Formula & Space group & System & Method & Remark & Result \\
\hline
β-gallium sesquioxide & C2/m & C-on-O substitution (CO), at the O site with 3 Ga neighbors (average distance 1.91 Å), spin moment 1 μB in the +3 charge state and 0 μB in the +2 charge state, with the +2 charge state in a metastable structure & DD-r²SCAN & it has rearranged away from the named sites; one charge is never the lowest (negative U); the host also self-traps holes; such values missed their lab check & vertical photoluminescence energy for hole capture at charge +2 1.66 eV; vertical excitation energy from the VBM to the defect level, initial charge state +3 5.15 eV \\
diamond cubic elemental silicon & - & Sc on a lattice site (ScSi), total spin moment of 1 μB in the 0 charge state and 0 μB in the -1 charge state & HSE06 hybrid DFT & such energies were too low in their lab check & vertical emission energy for radiative electron capture at charge state 0 0.56 eV; vertical excitation energy from the VBM to the defect level, initial charge state 0 0.57 eV \\
monoclinic hafnium(IV) oxide & P2$_1$/c & As-on-Hf substitution (AsHf), total spin moment of 1 μB in the 0 charge state and 0 μB in the -1 charge state & r2SCAN meta-GGA & one charge is never the lowest (negative U); the host also self-traps holes; such energies were too low in their lab check & vertical photoluminescence energy for hole capture at charge -1 0.37 eV; vertical excitation energy from the VBM to the defect level, initial charge state 0 2.30 eV \\
α-Al2O3 & R-3c & vacancy of Al, net spin 2 μB at charge +1 and 3 μB at charge 0, in a metastable form at charge +1 & HSE06 hybrid DFT & may be a broken-symmetry spin state; the spin is unsure; such energies were too low in their lab check & vertical emission energy for radiative electron capture at charge state +1 6.10 eV; vertical excitation energy from the VBM to the defect level, initial charge state +1 2.02 eV \\
α-quartz silicon(IV) oxide & - & P-vacancy pair (PSi–VO), net spin moment: 0 μB for charge +3, 1 μB for charge +2, metastable defect configuration for charge +3 & r2SCAN meta-GGA & the pair isn't bound at some charges; an unsure charge correction; one charge would lose its carrier to a band; such energies were too low in their lab check & vertical emission energy for radiative electron capture at charge state +3 3.99 eV; vertical excitation energy from the VBM to the defect level, initial charge state +3 2.61 eV \\
zinc-blende Si$_{0.5}$Ge$_{0.5}$ & F$\bar{4}$3m & Ga-vacancy pair (GaSi–VSi), alloy with ordered site occupancy, spin-only moment 0 μ_B at charge state -1, 1 μ_B at charge state -2 & HSE06 hybrid DFT & the same atoms are lower as another defect; the spin is unsure; the pair isn't bound at some charges; such energies were too low in their lab check & vertical emission energy for radiative electron capture at charge state -1 0.28 eV; vertical photoionization energy for electron emission from charge state -2 0.51 eV; vertical photoluminescence energy for hole capture at charge -2 0.58 eV; vertical excitation energy from the VBM to the defect level, initial charge state -1 0.81 eV \\
baddeleyite (zirconium(IV) oxide) & - & O monovacancy (VO), O site with 4 Zr ligands, mean bond length 2.21 Å, net spin moment 0 μB when the charge is 0 and 1 μB when it is -1 & HISS & the host also self-traps holes; such values missed their lab check & vertical photoluminescence energy for hole capture at charge -1 4.95 eV \\
4H-SiC & P63mc & Be on C's site, on the quasi-cubic site of C, net spin 3 μB at charge +1 and 2 μB at charge 0 & DD-r²SCAN & one charge is never the lowest (negative U); the same atoms are lower as another defect; the spin is unsure; such values missed their lab check & vertical emission energy for radiative electron capture at charge state +1 1.78 eV; vertical photoionization energy for electron emission from charge state 0 2.72 eV; vertical photoluminescence energy for hole capture at charge 0 0.78 eV; vertical excitation energy from the VBM to the defect level, initial charge state +1 1.73 eV \\